Computed values

DFT-r2SCAN run on an O vacancy with added S near the interface of amorphous HfO2 on amorphous SiO2, 1.2 Å into the amorphous HfO2 from interface 1 (remark: one site in one model; includes a wider rearrangement of the stack; not checked against measurements) finished: S binding energy at fixed charge state q = 0 (free-atom reference, positive = bound) = 6.17 eV, S binding energy with E_F at the conduction band edge of a-HfO₂ (free-atom reference, positive = bound) = 6.17 eV